Computed values

## AlAsGa$_{3}$P$_{3}$ (space group Pmm2, #25)
r2SCAN results
lattice constant a: 3.897 Å
unit-cell edge length b: 3.898 Å
unit cell dimension c: 11.01 Å

## Mg6YSc3Co4 (space group Cm)
HSEsol+SOC results
calculated band-gap energy: 0.00 eV

## TaRuGe (space group P-6m2), (11-20) surface, 4.3 Å film
r²SCAN+rVV10 results
remark: doubtful
density of states within about 0.2 eV of the Fermi energy: 0.998 states/eV per atom

## Br$_{4}$Cl$_{2}$SeTl$_{2}$ (space group I4/m, #87), (101)-oriented surface, thickness t = 5.8 Å
HSE06 results
calculated smallest direct gap: 3.076 eV

## ScZn$_{6}$Zr$_{2}$, (10-10) film, thickness ≈ 13 Å, indexed as {11-20} in the underlying hexagonal cell, Li substituted for the outermost Zn
PBEsol results
calculated band-gap energy: 0.00 eV

## Co$_{3}$Ni (space group P6$_{3}$/mmc, #194), (0001)-oriented surface, thickness t = 7.9 Å
r2SCAN results
density of states within about 0.2 eV of the Fermi energy: 0.768 states/eV per atom
electron spin polarization in an energy window around E$_{F}$: -67.46 %
highest spin magnetic moment among all atomic sites: 1.909 μ_B

## Sc4AgZn (space group P4/mmm), Cd substituting for Zn, 1 in 4
LDA results
density of states within about 0.4 eV of the Fermi energy: 1.428 states/eV per atom

## Co$_{9}$Nb$_{2}$Ta, (0001) film, film thickness ~12 Å, plane indexed on the ordered lattice, Pt replacing the outermost Co atoms
HSE06 results
remark: doubtful
work function Φ: 5.38 eV

## CaInB2O6 (space group R-3), C substituting for B, 1 in 8
HSE06 results
substitutional energy: -0.16 eV

## ClSbSe (space group C2/m, #12), sheet, number of layers: 1
r²SCAN+D3(BJ) results
cleavage energy E$_{cl}$: 0.26 J/m2

## AsHf$_{2}$P$_{5}$Y$_{4}$ (space group C2/m, #12)
PBEsol results
formation enthalpy: -1.55 eV/atom

## TaTe$_{3}$ (space group P2$_{1}$/m, #11), sheet, number of layers: 1
LDA results
cleavage energy E$_{cl}$: 0.40 J/m2

## AsGeW (space group C2/m, #12), N$_{\mathrm{i}}^{0}$, 36 atoms per supercell, pure elements as reference
BEEF-vdW results
remark: doubtful: it includes the strain energy of another functional's geometry
E$_{form}$: 1.93 eV

## In2Cu2Sn (space group C2/c)
HSE06 results
density of states within about 0.2 eV of the Fermi energy: 0.288 states/eV per atom

## AuIn$_{8}$La$_{2}$ (space group P4/mmm, #123), Gd$_{\mathrm{La}}$, 1 out of 8
HSE06 results
substitutional energy: 0.48 eV

## Co5Pd (space group P4/mmm)
SevenNet-l3i5 (machine-learned potential) results
remark: without LO-TO splitting
maximum zone-center phonon frequency (no LO-TO splitting): 272 cm-1

## TiP2O6F2 (space group P-3), sheet, 2 layers
vdW-DF3-opt2 results
calculated smallest direct gap: 3.263 eV

## As$_{2}$BaRuTa (space group I$\bar{4}$m2, #119), Si$_{\mathrm{As}}$, 1 out of 10
HSE06 results
density of states within about 0.4 eV of the Fermi energy: 0.332 states/eV per atom

## Co$_{2}$GeMg$_{2}$ (space group P4/mbm, #127)
r2SCAN results
formation enthalpy: -0.03 eV/atom

## HgPd$_{5}$Se (space group P4/mmm, #123), I$_{\mathrm{Se}}$, 1 out of 4
PBEsol results
density of states within about 0.4 eV of the Fermi energy: 0.385 states/eV per atom

## Ga5NPAs3 (space group Imm2)
HSE06 results
formation enthalpy: -0.31 eV/atom

## CoHf$_{6}$Zn$_{2}$ (space group P$\bar{6}$2m, #189), Nb$_{\mathrm{Hf}}$ (13-fold site), with 8.33% niobium
r2SCAN results
lattice constant a: 7.732 Å
unit cell dimension c: 3.238 Å
average distance from the dopant site to its 13 nearest neighbors: 3.058 Å
relative change in volume per atom: -1.262 %

## TiPtS2Se2 (space group Pm), neutral Li interstitial, 24-atom cell, from the pure elements
MS-PBEl results
remark: doubtful: it includes the strain energy of another functional's geometry
E$_{form}$: -1.24 eV

## Pd$_{3}$Pt$_{3}$SiY$_{2}$ (space group P1, #1)
PBEsol+DMFT results
highest long-lived on-site d-electron moment in the paramagnetic (PM) phase: 0.017 μ_B
max. d-shell μ$_{inst}$: 0.720 μ_B
QP mass enhancement: 1.004